DFT results

Compound	Symmetry	System	Method	Remark	Surface energy γ [J m-2]
Cs2Ni3S4 (110) surface	Fmmm	5.0 Å thick	r²SCAN+rVV10	doubtful: it includes the strain energy of another functional's geometry	0.79
Zr2RuGa3 (10-10) surface	P6_3/mmc	9.0 Å thick	r2SCAN	-	1.57
FePtCu2 (110) surface	P4mm	9.5 Å thick	MACE-MPA-0 (machine-learned potential)	-	1.68
Pd8Al2Sb (100) surface	C2/m	19.8 Å thick	r²SCAN+SOC	doubtful: it includes the strain energy of another functional's geometry	1.66
ZrTi3V2C6 (110) surface	C2/m	8.7 Å thick	BLYP	doubtful: it includes the strain energy of another functional's geometry	1.99
Y2Pt2In	P4/mbm	(100) surface, 7.7 Å film	WC	doubtful: it includes the strain energy of another functional's geometry	1.65
Hf2FeCu (110) surface	P4/mmm	6.6 Å thick	HSE06	doubtful: it includes the strain energy of another functional's geometry	1.89
Zr3Se2	I4/mmm	(100) surface, 7.3 Å film	HSE06	doubtful: it includes the strain energy of another functional's geometry	1.66